DFT results

Calculations on ScGaO3 (space group Pm-3m) with r2SCAN meta-GGA yield a softest optical mode frequency at q = 0 (negative if unstable) of -293.4 1/cm.